| Crystal | Case | Functional | Remark | Aluminum 2p3/2 core-electron binding energy shift (ΔCEBE) from the same level in the substrate [eV] |
|---|---|---|---|---|
| bare α-Al2O3(0001) | surface Al atom (bonded to 3 O, and to N of the adsorbate; 0.4 Å above the adsorbate-free surface's top heavy atom) beside intact adsorbed benzotriazole, coverage 0.73 per nm² | HSE06 ΔSCF on r²SCAN+rVV10 geometries | its lab check passed, but had no case like this | -0.33 |